{"formula": "combined attack of HF and H3O⁺ in aqueous solution that cleaves the Si–N bond at a Si(OH)-NH vertex of the Si4(NH)6 cage (silicon nitride cluster model, H on the other vertices)", "case": "explicit solvation by 3 extra waters, 1 molar etchant in preassociated form, direct channel, not via an adduct", "xc": "PBE0-D3(BJ)/SMD//B3LYP-D4", "remark": "this method missed its lab check", "free energy of the pre-reaction complex with respect to the isolated reactants at 25 °C [kJ/mol]": -36.6, "ΔG_TS vs. isolated reactants (Si–F formation + Si–N scission, T = 25 °C) [kJ/mol]": -13.7, "Gibbs free energy of the product complex relative to the separated reactants at 25 °C [kJ/mol]": -152.1}
{"formula": "clean Ge(001)-(2×1) surface", "case": "reaction BH3(g) → BH2* + H* (dissociative adsorption; BH2 goes to the Sn atom and H to the Ge atom) at the two atoms of one dimer (bare Ge and bare Sn), in-plane supercell area 2.56 nm²", "xc": "r2SCAN+rVV10", "remark": "this method missed its lab check on barriers; the adsorbed state is at another site", "activation barrier from the adsorbed state [eV]": 0.50}
{"formula": "HfO2(-111) (monoclinic, clean surface)", "case": "C atom (in C2H6N; bonded to 3 H and N; C-N 1.48 Å) of the adsorbed product of the step SiMe3(NMe2) → SiMe3* + NMe2*, 0.76 nm⁻² coverage", "xc": "HSE06 ΔSCF on r2SCAN+rVV10 geometries", "remark": "its lab check passed, but had no case like this; the product may have lower forms", "C 1s XPS binding energy referred to the vacuum level of the surface before adsorption and calibrated to a single measured peak [eV]": 290.76}
{"formula": "HF adsorbed on bare TiN(111), ending in Ti", "case": "coverage 1.08 per nm², intact", "xc": "RPBE", "remark": "the same calculation in r2SCAN+rVV10 missed its lab check; the slab's magnetism is unchecked; at best metastable, as a reacted form is lower in r2SCAN+rVV10", "adsorption energy, defined as E(adsorbate/surface) − E(surface) − E(free adsorbate) [eV]": -0.23}
{"formula": "bare tungsten(110)", "case": "reaction C2H3O2* + H2 → AcOH + H* at a full inhibitor layer of acetic acid (bound by AcOH → C2H3O2* + ½ H2; 7.4 per nm²), A = 1.48 nm², P = 10 Pa", "xc": "transition-state theory on optB88-vdW//r2SCAN+rVV10", "remark": "r2SCAN+rVV10 missed its lab check on layers' densities and losses", "k_B T² d ln k/dT for the reaction from the adsorbed state at 250 °C [eV]": 1.78, "log10 of the forward rate constant from the adsorbed state (s⁻¹) at 250 °C": -6.8, "log10 of the reverse rate constant in s⁻¹ at 250 °C": 7.4, "Arrhenius activation energy for desorption of the gaseous product at 250 °C [eV]": 0.68, "common logarithm of k_des in s⁻¹ for the volatile product at 250 °C": 12.0, "log10 of the reaction probability at 250 °C": -19.2}
{"formula": "monoclinic ZrO2", "sg": "P21/c", "case": "Ru on Zr's site, net spin 0 μB at charge -2 and 1 μB at charge -3", "xc": "HSE", "remark": "a lower electronic state was found; one charge is never the lowest (negative U); one vibration describes it poorly; from an extrapolated curve; such barriers missed their lab check, and real ones can be far lower", "Marcus electron-capture barrier, q = -2 [eV]": 0.39}
{"formula": "interstitial metal impurity, Al, in hydrogenated amorphous Si with 10 at.% H", "case": "charge q = +1, average of all cells", "xc": "r²SCAN", "remark": "a learned potential made the glass; a saddle is unconfirmed", "net spin moment at the migration saddle point [μB]": 0, "nearest-neighbor distance of Al at the transition state of migration [angstrom]": 2.19, "strain energy of the glass at the transition state of migration [eV]": 1.47}
{"formula": "breakdown of Al(C2H5)3F already adsorbed on Al/Rh-terminated RhAl(110) into Al(C2H5)2F* and C2H5*", "xc": "harmonic transition-state theory on rev-vdW-DF2", "remark": "this method missed its lab check on barriers; a bond is so stretched that an adsorbate may be little more than its pieces", "log10(k_f/s⁻¹) at 200 °C": 12.0, "log10(k_f/s⁻¹) at 300 °C": 12.3, "log10(k_f/s⁻¹) at 400 °C": 12.4}
{"formula": "Ru", "sg": "P6_3/mmc", "case": "cleavage along the (10-11) plane, cleaved between atomic layers spaced 1.71 Å apart", "xc": "r2SCAN+rVV10 on r2SCAN geometries", "remark": "not checked against measurements", "relaxed cleavage energy (sum over both faces, 1×1 cell) [J/m2]": 7.14, "unrelaxed cleavage energy (total for both faces) [J/m2]": 7.40, "rigid-block cohesive strength estimated at the separation of maximum traction in r2SCAN [GPa]": 48.3}
{"formula": "Σ19 (32-50) twin boundary in WC-type MoP", "xc": "PBEsol + Landauer transport", "remark": "the same calculation in r2SCAN missed its lab check on pure metals' clean boundaries", "areal resistance [fΩ m²]": 2.48, "average electron reflection coefficient [%]": 60.6, "Landauer conductance per unit cross-sectional area [×10¹⁵ S/m²]": 0.2444}
{"formula": "AlNi", "sg": "Pm-3m", "case": "disorder due to antisite defects, chemical long-range order 0.91 on a scale from 0 for random to 1 for ordered", "xc": "r2SCAN on PBEsol geometries", "approximate percentage of the projected density of states at E_F on Ni atoms [%]": 92, "approximate percentage of the projected density of states at E_F on Al atoms [%]": 8}
{"formula": "amorphous 2:2:1 indium-gallium-zinc oxide", "case": "14 non-hydroxyl O atoms (those within 4 Å of the defect) at interstitial H (charge -1; as a hydroxyl; nearest metals Ga at 2.4 Å, Zn at 2.6 Å, Zn at 2.6 Å, In at 2.8 Å and Ga at 2.9 Å)", "xc": "r²SCAN", "remark": "not checked against measurements; a learned potential made the glass; it may ionize in a larger cell; metals trap two of the electrons, and in HSE06 such forms are almost never as stable as charge +1; without the cell's charged background, about 0.2 eV higher per unit of positive charge", "average defect-induced change in the initial-state O 1s binding energy of the same atoms [eV]": -0.01}
{"formula": "organosilica glass (SiCOH) with equimolar CH3 and Si (model composition Si22C22O33H66)", "case": "one HF molecule, at one cell's lowest site, centred 2.32 Å from the nearest atom of the undisturbed glass, closest contacts H to O 1.62 Å and F to H 2.41 Å", "xc": "rev-vdW-DF2 on r2SCAN+rVV10 geometries", "remark": "not checked against measurements; the glass is a bond-switching model", "energy of solution from the gas phase (negative if energetically favourable) [eV]": -0.51}
{"formula": "amorphous 4:1:1 indium-gallium-zinc oxide", "case": "In atom (with a share of the trapped electrons; neighbours O at 2.10, 2.17, 2.24 and 2.29 Å; nearest metal In at 2.92 Å; 1.67 Å from the defect) at an O vacancy holding one H (charge -1; as H on metal; the missing O was bonded to 3 In and 1 Ga; nearest metals In at 1.6 Å, In at 1.7 Å, In at 2.5 Å, In at 3.3 Å and In at 3.4 Å)", "xc": "LAK on r2SCAN geometries", "remark": "such values missed their lab check, which had only other elements; a learned potential made the glass; it may ionize in a larger cell; metals trap two of the electrons, and in HSE06 such forms are almost never as stable as charge +1; the sign means little, as η is near 1", "C_Q(¹¹⁵In) [MHz]": -255, "η (EFG)": 0.99}
{"formula": "the gas-phase dissociative electron attachment e⁻ + BMe2(OH2) → BMe2⁻ + H2O", "xc": "PBE0-D3(BJ)//ωB97X-D3(BJ)", "remark": "not checked against measurements", "thermochemical threshold at 0 K [eV]": 0.34}
{"formula": "vacancy-compensated Ca-doped Hf0.5Zr0.5O2 (monoclinic, P21/c) with 3.12% Ca on cation sites and 1.56% vacancies on O sites", "case": "lattice-matched to the polar phase's (001) plane under -3% biaxial strain, own minimum-energy orientation, cation disorder from a single Zr16Hf15CaO63 SQS", "xc": "r2SCAN+rVV10", "remark": "not checked against measurements", "energy relative to the polar orthorhombic Pca2_1 film [meV per formula unit]": -20.5}
{"formula": "gas-phase reaction SeH(OMe) → SeH + OMe", "xc": "a collision-limit estimate on ωB97M-V//PBE0-D3(BJ)", "remark": "not checked against measurements", "common logarithm of an upper bound on the high-pressure-limit rate constant in s⁻¹ at 200 °C": -5.4, "common logarithm of an upper bound on the high-pressure-limit rate constant in s⁻¹ at 300 °C": -1.5, "common logarithm of an upper bound on the high-pressure-limit rate constant in s⁻¹ at 400 °C": 1.2}
{"formula": "gas-phase DEA reaction AsOCl3 + e⁻ → AsOCl2 + Cl⁻", "xc": "PBE0-D3(BJ)//ωB97X-D3(BJ)", "remark": "not checked against measurements", "thermochemical threshold at 0 K [eV]": -0.73}
{"formula": "diamond cubic Si", "sg": "Fd-3m", "case": "Bi on Si's site next to Zn on Si's site, net spin 1 μB at charge 0 and 0 μB at charge -1", "xc": "HSE", "(0/1-) charge transition level above the VBM [eV]": 0.29, "(0/1-) charge transition level below the CBM [eV]": 0.85}
{"formula": "Si–O bond cleavage in Si(NH2)2(OH)-OSiH3 (silicon oxynitride cluster model) via acid hydrolysis with H3O⁺ in water", "case": "3 extra explicit H2O, [etchant] = 1 M, associative pathway", "xc": "DLPNO-CCSD(T)/CBS//B3LYP-D4 plus ωB97M-V/SMD solvation", "remark": "this method missed its lab check", "Gibbs free energy of TS4 (Si–O bond formation) relative to the separated reactants at 25 °C [kJ/mol]": -28.1, "G_rel of the 4th intermediate (adduct, 25 °C, separated reactants as reference) [kJ/mol]": -39.5, "ΔG(TS5) vs. separated reactants (3 H transfers, 25 °C) [kJ/mol]": -5.4, "Gibbs free energy at 25 °C of adduct intermediate Int5 referenced to the infinitely separated reactants [kJ/mol]": -16.2, "G_rel of the 6th TS (Si–O bond scission, T = 25 °C, zero at separated reactants) [kJ/mol]": -10.8, "Gibbs free energy of the product complex relative to the separated reactants at 25 °C [kJ/mol]": -59.8}
{"formula": "Hf(OMe)4 adsorbed on β-Si3N4(0001) with 6.0 F and 6.0 NH per nm²", "case": "adsorbed without dissociation, 0.67/nm²", "xc": "r2SCAN+rVV10", "remark": "at best metastable, as a reacted form is lower in r2SCAN+rVV10", "shortest Hf-F bond length between adsorbate and surface [angstrom]": 2.38, "d_min(H···O) for N-H···O hydrogen bonds donated by the surface [angstrom]": 2.01, "largest adsorption-induced change in Hf-O bond length [angstrom]": 0.058, "largest adsorption-induced change in C-O bond length [angstrom]": 0.022}
{"formula": "SiH3Cl* ⟶ SiH2Cl* + H* dissociation on the mixed Ru/Si-terminated (110) facet of RuSi (CsCl type)", "xc": "rev-vdW-DF2", "remark": "this method missed its lab check; it probably has a faster way to split", "transition-state energy relative to the adsorbed reactant [eV]": 0.33, "TS energy vs. gas-phase reactant [eV]": -1.35}
{"formula": "ML WSe2/ML In2S3 vdW heterostructure (In2S3 in the polar α-In2Se3 phase)", "case": "2×2/√3×√3 stacking, 30° rotation, mismatch taken up by the polar layer, its sixfold-coordinated side facing WSe2 and its dipole pointing away", "xc": "optB86b-vdW", "remark": "not checked against measurements; rough, as the gap is nearly or fully closed", "valence band maximum with respect to the top-surface vacuum level [eV]": -5.273, "E_CBM w.r.t. the vacuum above the top surface [eV]": -5.278}
{"formula": "gas-phase DEA reaction C2H5Br + e⁻ → C2H5⁻ + Br", "case": "parent molecule: bromoethane", "xc": "ωB97M-V//ωB97X-D3(BJ)", "remark": "not checked against measurements", "thermochemical threshold at 0 K [eV]": 3.15}